Calculated properties

C2H5* → CH3CH* + H* step on the Ni-terminated δ-Ni2Si(100) slab (axes b < a < c) by optB88-vdW//rev-vdW-DF2 (remark: not checked against measurements) -> Δ_rE for separately adsorbed species 0.38 eV
amorphous InGaZnO4 of low density (5.53 g/cm³), O atom (bonded to 2 Ga and 1 Zn at 1.83 to 1.97 Å), defect-free, quenched sample 4 by r2SCAN with semicore states (remark: such values missed their lab check; a learned potential made the glass) -> NQCC C_Q for ¹⁷O -5.05 MHz
silicon dangling bond with two O back-bonds and one Si back-bond near the SiO2/Si(111) interface, 1.4 Å into the amorphous SiO2 from interface 1, total charge 0, reaction: Si• + H2 → Si-H + H by LC-ωPBE (remark: one path at one site in one model; the released atom ends up bonded, not free; an end point may not be fully relaxed; more than one step, with one saddle converged; the same calculation in HSE06 missed its lab check) -> activation barrier in the forward direction 0.75 eV
Mo (Im-3m, No. 229), B atoms dispersed at random in the lattice interstices, c = 6.0/100 per lattice site, no phonons, direction-averaged by PBEsol + Kubo-Greenwood (remark: not checked against measurements) -> residual resistivity ρ_0 30.9 μΩ cm, ρ_res/c (c = defect concentration) 5.1 μΩ cm per % of sites